Calculations on a (0001) slab of RhSr3N3 in P63/m (7.9 Å thick layer) with CHGNet 0.3.0 (machine-learned potential) yield a surface energy per unit area of 0.25 J/m^2.
Calculations on a (100) slab of Sr5O4 in I4/m (8.2 Å thick layer) with DFT-PBEsol yield a surface energy per unit area of 0.60 J/m^2.
Calculations on a neutral titanium antisite on the nickel site (Ti_Ni) (site 1 of 4) in Ni4MoTi3Si4 in Pm (simulation box of 24 atoms) with DFT-r2SCAN yield an average outward displacement of the defect's nearest neighbors of 0.119 Å and a largest displacement magnitude among host-lattice atoms of 0.139 Å.
With DFT-PBEsol, we obtain for a (100) slab of InScSr in P4/nmm (12.3 Å thick layer) a surface energy per unit area of 0.93 J/m^2.
With DFT-HSE06, we obtain for a (110) slab of Cr3CAs in Cmcm (8.4 Å thick layer) (remark: not the ground state) a magnetic moment per atom of 1.69 μB per atom.
With DFT-HSE06, we obtain for a cobalt dopant on a copper site (Co_Cu) (site 2 of 2) in enargite-type copper selenophosphate (substitution level 1/12) a net spin magnetisation per cell of 2 μ_B and a maximum site-projected spin moment of 1.915 μ_B.
With DFT-r2SCAN, we obtain for MnNa2GeO4 in Pc a unit cell dimension a of 5.403 Å, a unit-cell parameter b of 5.755 Å and a c of 8.911 Å.
Calculations on AlCoTi in I4mm with EAM (force field) (remark: doubtful: it relaxed to a cell whose proportions differ from the given one's by over 8%) yield an elastic stiffness c44 of 63.49 GPa, a Hill-averaged Poisson ratio of 0.321, a longitudinal sound velocity v_l (polycrystalline) of 5.731 km s⁻¹, a shear sound speed (polycrystalline) of 2.941 km s⁻¹ and a θ_D from the mean sound velocity of 397.4 K.
Calculations on Au3CuPd in Cm with PET-OMAD-S (machine-learned potential) yield a bulk modulus of 168 GPa.
Calculations on a neutral platinum-site vacancy (V_Pt) (site 3 of 3) in Al3Pt4ScLa2 in P-4m2 (simulation box of 30 atoms) with HSEsol yield an electronic DOS in a window of about ±0.4 eV centered on the Fermi energy of 0.565 states/eV per atom.
Calculations on K2PtTe2 in C2/m with B1WC yield a calculated maximum gap around the Fermi energy of 1.628 eV and a calculated HOMO-LUMO gap of 1.628 eV.
Calculations on a (110) slab of GaIn2As3 in C2221 (11.3 Å thick layer) with DFT-PBEsol yield a calculated direct gap E_g,dir of 0.917 eV.